Computed values

Mo(110) + (2×1)-O(3-fold hollow) at θ = 1/2, (dimethylamino)trimethylsilane adsorbed, 1.12 nm² supercell | r2SCAN+rVV10 | d_min(N_molecule–Mo_surface): 2.72 Å | relative lengthening of the molecule's most elongated Si-N bond upon adsorption: 5 % | net QTAIM (Bader) charge of the adsorbed species: 0.10 e